DFT results

compound & symmetry & system & functional & remark & result \\
\hline
YSc2Al3N6 & Cm & - & DFT-r2SCAN & - & avg. distance from Sc to its 6 NNs 2.240 Å; avg. distance from Al to its 6 NNs 2.192 Å \\
magnesium zinc oxide MgZnO$_2$ & P4/mmm & - & DFT-r2SCAN & - & atomic volume 9.5 Å³/atom \\
Hf2Se3Te & P3m1 & As substituting for Se (site 3 of 3), 1 in 12 & PBE+D3(BJ) & - & substitution energy E$_{sub}$ 1.82 eV \\
HfZr & P-6m2 & (11-20) surface, 9.5 Å film & DFT-PBE & doubtful: it includes the strain energy of another functional's geometry & surface energy 1.72 J/m2 \\
tungsten molybdenum telluride WMoTe$_4$ & - & indium substituting for molybdenum (In$_{\mathrm{Mo}}$) in a sheet, 1 in 6 & DFT-PBE & doubtful & vacuum work function 4.61 eV \\
Te$_2$Se & C2 & - & r²SCAN+rVV10 & doubtful: it includes the strain energy of another functional's geometry & ΔH$_{mix}$ from the P3121 end members Se and Te -18.48 meV atom⁻¹ \\
MoPI & P6$_3$mc & atomically thin sheet, 1 layer & r²SCAN+rVV10 & doubtful: the average over energy may be far from the value at the Fermi level itself, and can even change the other way & electronic density of states near the Fermi level (within about 0.2 eV) 1.117 states/eV per atom \\
MgCu2ZrC2 & P4/mmm & neutral Mg-on-Zr antisite, 24-atom cell & DFT-r2SCAN & - & electronic density of states near the Fermi level (within about 0.4 eV) 0.401 states/eV per atom \\